Calculated properties

We ran DFT-r2SCAN on MgZnCo₄S₈ [F-43m, No. 216] and found that its position of the strongest Raman peak is 282 cm⁻¹, its area percentage of the strongest Raman peak is 58, its scattering efficiency of the strongest Raman-active phonon is 5200 ×10⁻⁹ per cm per sr, its sum of the scattering efficiencies of all Raman lines is 8900 ×10⁻⁹ per cm per sr and its average electronic permittivity εel is 11.34.

When Zn₃GaRhO₆ [R3m, No. 160] is calculated with DFT-r2SCAN, the position of the strongest Raman peak is 468 cm⁻¹, the area percentage of the strongest Raman peak is 33, the scattering efficiency of the strongest Raman-active phonon is 110 ×10⁻⁹ per cm per sr, the sum of the scattering efficiencies of all Raman lines is 340 ×10⁻⁹ per cm per sr and the average electronic permittivity εel is 5.05.